Simulation summary

Within ωB97M-V/SMD//B3LYP-D4, the second saddle point on the aqueous H₂O₂ oxidation pathway of the Si-Sn bond of SiF₃-SnH₃, a cluster model of SiGeSn (3 further explicit waters, etchant at 1 mol/L, multistep oxidation; at this point: Si-O forms) is found to have a WBI(Si–Sn_leaving) of 0.82, an IAO charge on the central Si atom of 1.61 e, a q_IAO(leaving Sn) of 0.37 e and a Si-O Wiberg bond order (forming bond) of 0.10.
Re substituting for Ti in rutile O₂Ti (space group #136) (net spin 1 μB at charge +2 and 2 μB at charge +1, in a metastable form at charge +1) was studied in DD-r2SCAN (remark: depends on the cell's size; such barriers missed their lab check, and real ones can be far lower), where its activation barrier for capture of an electron at charge +2, Marcus model equals 0.05 eV.
Within BEEF-vdW on rev-vdW-DF2 geometries, an ordered monolayer of the thiol C11H24S (R-SH → RS* + ½ H2, R = undecyl) on bare (110)-oriented NiAl surface (remark: this kind of calculation missed its lab check) is found to have an optimal packing density in terms of energy per molecule, comparing 3.46 and 4.33 of 3.46 molecules/nm².
Within r2SCAN on r2SCAN+rVV10 geometries, a surface O atom (bonded to H and Si, and to Al of the adsorbate; 0.2 Å above the adsorbate-free surface's top heavy atom) beside intact adsorbed Al(tBu)3 on silanol-terminated SiO₂ (α-cristobalite, (101) face) with 4.9 single ≡Si–OH sites per nm² (coverage 0.61 per nm²) is found to have an initial-state Bader charge of O (no core hole) of -1.54 e and a Bader charge on core-ionised O, counting the hole's positive charge of -0.94 e.
The recoil ejection of Cl from the surface of rearranged form of bare β-Ga2O3(010), then modified (O replaced by 2 Cl: 2.9 per nm²) (kick along the outward normal to the Cl atom, which has 1 Cl-Ga bond to the surface and is outermost, 1.37 nm² cell at 0 K, one trajectory after a recoil of 5.041 eV) was studied in r2SCAN molecular dynamics, where its rise in potential energy 10.12 fs into the simulation equals 0.83 eV, its rise in potential energy 22.29 fs into the simulation equals 2.03 eV, its rise in potential energy 37.25 fs into the simulation equals 2.99 eV, its rise in potential energy 55.08 fs into the simulation equals 3.64 eV, its rise in potential energy 82.08 fs into the simulation equals 4.06 eV and its rise in potential energy 118.08 fs into the simulation equals 4.24 eV.
Within RPBE, Cr at the Σ3 (112)[1-10] symmetric tilt grain boundary in fcc Cu (one solute atom per 0.63 nm²) (remark: only its sign in r2SCAN was checked against measurements) is found to have a Rice-Wang ΔW_sep per solute, no solute migration to a better surface site after cleavage (< 0 embrittling) of 0.15 eV.
An O atom (bonded to 1 In, 1 Ga and 1 Zn; 3.99 Å from the defect) at an O vacancy holding one H (charge -1; as H on metal; the missing O was bonded to 2 In, 1 Ga and 1 Zn; nearest metals In at 1.8 Å, Zn at 1.9 Å, Ga at 2.3 Å, In at 2.6 Å and Zn at 3.0 Å) in amorphous InGaZnO4 was studied in r2SCAN meta-GGA (remark: such values missed their lab check; a learned potential made the glass; it may ionize in a larger cell; metals trap two of the electrons, and in HSE06 such forms are almost never as stable as charge +1), where its ¹⁷O quadrupole coupling C_Q (eQV_zz/h) equals 4.31 MHz and its asymmetry parameter of the nuclear quadrupole interaction equals 0.78.
Within a mean-field microkinetic model on r2SCAN+rVV10//rev-vdW-DF2 (worse than guessing on published processes), thermal ALD of nickel on a Ni(111) surface from Ni(iPr-dad)2 (iPr-dad = 1,4-diisopropyl-1,4-diazabutadiene) followed by H₂O₂ (doses: 10 Pa for 2 s then 100 Pa for 10 s, with 5 s purges, iPr-dad: 1,4-diisopropyl-1,4-diazabutadiene) (remark: this model missed its lab check; the model has no sink for the precursor's carbon, so any that stays limits growth; no sign that the precursor is stable) is found to have a top of the ALD temperature window over a 50 to 400 °C sweep of 400 °C.
A complex of Zr substituting for Al and Cl substituting for O in alpha-Al₂O₃ (space group #167) (charge +1, spin 1/2, about C1 symmetry) was studied in HSE06 hybrid DFT, where its summed spin population Σρ(Al) equals 0.04 electrons, its summed spin population Σρ(Cl) equals 0.05 electrons, its summed spin population Σρ(O) equals 0.23 electrons and its summed spin population Σρ(Zr) equals 0.68 electrons.
NaCl-type ZnO with Ti on 4.17% of cation sites, compensated by 4.17% cation-site vacancies (stress-free, one quasi-random Zn44Ti2O48 cell) was studied in DFT (PBEsol) (remark: the same calculation in r2SCAN+rVV10 missed its lab check), where its total energy relative to the wurtzite structure equals 162.5 meV per formula unit.
a regular Si atom (as a self-trapping site) near the interface of SiO2 on Si3N4 (0.8 Å into the amorphous SiO2 from interface 2, at a site bonded to 1 N + 3 O, Fermi level at the VBM of amorphous Si3N4) was studied in HISS (remark: one site in one model; not checked against measurements), where its energy to form charge state 0 from the neutral as-built site equals 0.00 eV and its energy to form charge state -1 from the neutral as-built site equals 5.31 eV.
Within r2SCAN+rVV10, an M-phase (P21/c) ZrO₂ (001) film with 6 layers of metal ions and vacuum on both sides (2×1 cell, bare, doped with 1 Ce for Zr per 54 Å² cell, dopants in the middle layers) (remark: not checked against measurements) is found to have a dopant solution energy per Ce atom, fluorite CeO₂ consumed and monoclinic ZrO₂ released of 0.487 eV per Ce and a magnitude of the change in the vacuum-level step ΔE_vac due to doping of 0.08 eV.
Within ωB97M-V/SMD//B3LYP-D4, the aqueous cleavage of the Zn-O bond of Zn(OH)(H2O)2-OIn(OH)2(H2O) (a cluster model of an oxide of In, Ga, Zn or Sn, such as IGZO or ITO) by acid hydrolysis with H3O⁺ (3 further explicit waters, etchant at 1 mol/L, hydrolysis) (remark: this method missed its lab check; includes the metal's uptake of water; the metal may hold too few waters; forms with a further bridge, which can be much lower, were left out) is found to have a product complex (PC) electronic energy relative to infinitely separated reactants of -104.1 kJ/mol.
Within ωB97M-V/SMD//B3LYP-D4, the attack of two HF molecules in water that cleaves the Si–O bond of Si(OSiH₃)(OH)F-OSiH₃ (a molecular model of SiO₂) (3 further explicit waters, etchant at 1 mol/L, its parts already together, associative path) (remark: this method missed its lab check) is found to have a gas-phase electronic contribution to ΔG‡ at 25 °C of -12.4 kJ/mol, a continuum solvation contribution to the Gibbs energy of activation at 25 °C of -15.4 kJ/mol, a zero-point energy contribution to the Gibbs free energy of activation at 25 °C of 14.0 kJ/mol, a thermal enthalpy component of the free energy barrier at 25 °C of -3.5 kJ/mol and an entropy term (-TΔS) of the free energy barrier at 25 °C of 64.9 kJ/mol.
Within LAK on r2SCAN geometries, a Zn atom (bonded to 4 O at 1.87 to 2.29 Å) in In-Ga-Zn oxide (amorphous, 1:3:6 metal atomic ratio) (defect-free, quenched sample 5) (remark: such values missed their lab check; a learned potential made the glass) is found to have a ⁶⁷Zn C_Q of 36.8 MHz.
Within HSE06 hybrid DFT, a complex of Ta substituting for Hf and Sc substituting for Hf in m-HfO₂ (charge +1, spin 1/2, about C1 symmetry, nucleus: O with 3 Hf at 2.04 to 2.18 Å, 2.72 Å from the atom with the most spin) is found to have a ¹⁷O A_iso of -10.1 MHz, a ¹⁷O anisotropic hfi parameter (A∥ − a)/2 of -9.19 MHz, a spin density integrated over the atom's Voronoi cell of 0.052 electrons, a site-projected net spin of s character (PAW sphere) of 0.002 electrons and a l = 1 component of the spin population in the atom's PAW sphere of 0.047 electrons.
the transition state for hydrolytic cleavage of the Zn-Te bond of the Zn(OH)(H₂O)₂-TeH cluster of ZnTe under acid attack by H₃O⁺ in water (3 further explicit waters, etchant at 1 mol/L, hydrolysis; at this point: Zn-Te breaks) was studied in ωB97M-V/SMD//B3LYP-D4, where its WBI(Zn–Te_leaving) equals 0.04, its IAO charge on the central Zn atom equals 1.56 e and its q_IAO(leaving Te) equals -0.79 e.
Within r2SCAN+rVV10, a bilayer of PtSSe (S-Pt-Se from the bottom) on GaS with its upper layer shifted 5/12 of the cell's long diagonal from AbbA AbC stacking (sites lettered from the bottom, anions in capitals, strained to a common lattice, AbbA BcA is at 1/3) (remark: not checked against measurements) is found to have a ΔE_stack (reference: AbbA BcA) of 10.92 meV per unit cell, an interlayer spacing d (between the facing atomic planes) of 3.100 Å and an electrostatic potential of the top vacuum region relative to the bottom one of 544.2 mV.
Within HSE06-D3(BJ)//r2SCAN+rVV10, the reaction ZrI3* + F* + SiI4(g) → ZrI4* + SiFI3(g) at a top Zr atom (originally bonded to 6 F) on amorphous ZrF4 (1.39 nm² cell) (remark: not checked against measurements; one site of one small amorphous model) is found to have a ligand uptake energy (negative = exothermic) of -0.20 eV.
Within HSE06 on r2SCAN+rVV10 geometries, polar orthorhombic (Pca21) HfO2 with La on 6.25% of the cation sites and Ta on 6.25% of the cation sites ((001) film at 0% biaxial strain, one quasi-random Hf28La2Ta2O64 cell, uniform polarization reversal with oxygen crossing the cation planes, through Pbcm) (remark: not checked against measurements) is found to have a polarization switching barrier of 182.7 meV per formula unit.
Within RPBE, Mg diffusion along the Σ3 (112)[1-10] symmetric tilt grain boundary in bcc Mo (remark: the same calculation in r2SCAN missed its lab check) is found to have an energy of substitutional Mg relative to the lowest-energy Mg configuration there of 0.00 eV and an E(Mg_Mo + V_Mo pair) − E(most stable Mg state there) of 2.22 eV.
An In atom (bonded to 4 O; to 5 O without the defect; 2.02 Å from the defect) at an O vacancy (charge +2; the missing O was bonded to 2 In and 1 Ga; nearest metals Ga at 1.8 Å, In at 2.0 Å, In at 2.5 Å, In at 3.4 Å and Zn at 3.5 Å) in amorphous In-Ga-Zn oxide (In:Ga:Zn = 3:1:1) was studied in r2SCAN meta-GGA (remark: such values missed their lab check, which had only other elements; a learned potential made the glass; includes a lasting rearrangement of the glass), where its ¹¹⁵In quadrupole coupling C_Q (eQV_zz/h) equals -417 MHz and its asymmetry parameter of the nuclear quadrupole interaction equals 0.52.
Within RPBE//rev-vdW-DF2, RuH* -> Ru* + H* on RuAl(110) terminated by both Al and Ru is found to have an activation energy from the adsorbed reactant of 0.13 eV.
Within harmonic transition-state theory on RPBE//rev-vdW-DF2, the surface reaction Hf(NH)I₄_ads → HfI₄_ads + NH_ads at the Hf/N-terminated (100) surface of HfN (remark: the saddle has no imaginary mode on a rigid slab) is found to have a log10 of the forward rate coefficient in s⁻¹ at 200 °C of -9.8, a log10 of the forward rate coefficient in s⁻¹ at 300 °C of -6.0, a log10 of the forward rate coefficient in s⁻¹ at 400 °C of -3.3 and a log10 kb (s⁻¹ per site, unit coverages) at 300 °C of 1.6.